Computed values

Compound	Space group	System	Theory	Remark	Result
MgZn<sub>3</sub>Si<sub>4</sub>N<sub>8</sub>	#1	-	PBE	-	density 4.341 g/cm³; mean distance to the nearest neighbour 1.830 Å; lattice constant a 5.064 Å; lattice constant b 5.288 Å; lattice constant c 6.354 Å; mean distance from Zn to its 4 nearest neighbours 2.072 Å
Sr2HfRuO6	I4/m, #87	N_O center (4-fold site), x_N = 16.7%	PBE	-	density of states within about 0.4 eV of the Fermi level 0.378 states/eV per atom; spin polarisation near the Fermi level 18.18 %; net spin moment of the cell 1.703 μB; largest spin moment on one atom 0.920 μB
Ga<sub>4</sub>AlN<sub>4</sub>P	#160	neutral gallium vacancy (V<sub>Ga</sub>) (site 1 of 4), 30-atom cell, from the pure elements	PBEsol	-	defect formation energy -0.23 eV
lithium iron arsenide (LiFeAs)	#129	(100) facet, 3.7 Å film	PBE	doubtful	work function 4.23 eV
Zr<sub>2</sub>Ti<sub>2</sub>NbN<sub>5</sub>	#12	(100) facet, 17.9 Å film	PBEsol	-	work function 3.72 eV
ScAlN2	-	(110) film, about 8 Å thick ({100} on the underlying cubic axes), with Y for the outermost Sc	PBE	-	calculated smallest direct gap 0.299 eV
Be<sub>4</sub>CuZn	#216	-	MACE-MPA-0 (machine-learned potential)	-	bulk modulus 150 GPa
Hg2SeTe	P3m1	(11-20) surface, 8.8 Å film	PBEsol	-	electron affinity 4.36 eV
rutile chromium dioxide	#136	(001) facet, 7.2 Å film	LDA	-	work function 6.23 eV
AlPb	C2/m	(100) surface, 21.1 Å film	PBEsol	-	density of states within about 0.2 eV of the Fermi level 0.470 states/eV per atom
W<sub>3</sub>MoS<sub>4</sub>Se<sub>4</sub>	#156	-	PBE+D3(BJ)	-	lattice constant a 3.213 Å; lattice constant c 24.93 Å
fcc nickel	-	(110) facet, 3.7 Å film	PBE	-	net moment 0.75 μB per atom